DFT results

Within PET-OMAD-S (machine-learned potential), Hf2Mo3N5 in R-3m, #166 is found to have a polycrystalline shear modulus in the Voigt-Reuss-Hill approximation of 54.40 GPa, a VRH Young's modulus of 153.5 GPa, a c11 of 374.8 GPa, a c12 of 275.1 GPa, a c13 of 222.2 GPa and a c33 of 388.9 GPa. Ba2SrZr3O9 in Cmmm, #65 was studied in rigid-ion Morse (force field), where its polycrystalline shear modulus in the Voigt-Reuss-Hill approximation equals 102.5 GPa, its VRH Young's modulus equals 258.7 GPa, its VRH Poisson's ratio equals 0.261, its longitudinal wave speed c_L in a polycrystal equals 7.337 km/s, its transverse elastic wave velocity in the polycrystal equals 4.170 km/s and its θ_D from the mean sound velocity equals 564.2 K. Within PBE+D3, GaP in R-3m, #166 is found to have a polycrystalline shear modulus in the Voigt-Reuss-Hill approximation of 50.10 GPa, a VRH Young's modulus of 123.4 GPa, an energy relative to zinc blende of 116.0 meV per atom, a VRH Poisson's ratio of 0.232 and an empirically estimated Vickers hardness of 7.566 GPa. Experimentally, GaP (F-43m) has a shear modulus of 56.5 GPa, a Young's modulus of 140 GPa and a Vickers hardness of 9.4 GPa (50 g load). Experimentally, GaP (zincblende, F-43m) has a Poisson's ratio of 0.307. ordered Hg0.375Zn0.625Se in P3m1, #156 was studied in Stillinger-Weber (force field), where its polycrystalline shear modulus in the Voigt-Reuss-Hill approximation equals 24.03 GPa, its VRH Young's modulus equals 63.68 GPa, its c11 equals 103.9 GPa, its c12 equals 48.11 GPa, its c13 equals 39.25 GPa and its c33 equals 88.43 GPa. Within MACE-MPA-0 (machine-learned potential), RhCo3 in Pm-3m, #221 is found to have a polycrystalline shear modulus in the Voigt-Reuss-Hill approximation of 105.9 GPa, a VRH Young's modulus of 268.4 GPa, a c11 of 289.8 GPa, a c12 of 144.2 GPa, a c44 of 136.0 GPa and a VRH Poisson's ratio of 0.268. Fe2Co7Mn in P3m1, #156 was studied in PET-OMat-S (machine-learned potential), where its polycrystalline shear modulus in the Voigt-Reuss-Hill approximation equals 80.99 GPa, its VRH Young's modulus equals 181.0 GPa, its c11 equals 226.9 GPa, its c12 equals 69.31 GPa, its c13 equals -8.66 GPa and its c33 equals 175.7 GPa. CoNiAl4 in R-3m, #166 was studied in PET-OMat-S (machine-learned potential), where its polycrystalline shear modulus in the Voigt-Reuss-Hill approximation equals 42.27 GPa, its VRH Young's modulus equals 112.5 GPa, its c11 equals 167.0 GPa, its c12 equals 83.13 GPa, its c13 equals 82.01 GPa and its c33 equals 167.0 GPa. Co3Fe in C2/m, #12 was studied in MACE-MPA-0 (machine-learned potential), where its polycrystalline shear modulus in the Voigt-Reuss-Hill approximation equals 56.94 GPa, its VRH Young's modulus equals 152.6 GPa, its VRH Poisson's ratio equals 0.340, its longitudinal wave speed c_L in a polycrystal equals 5.222 km/s, its transverse elastic wave velocity in the polycrystal equals 2.571 km/s and its θ_D from the mean sound velocity equals 384.0 K.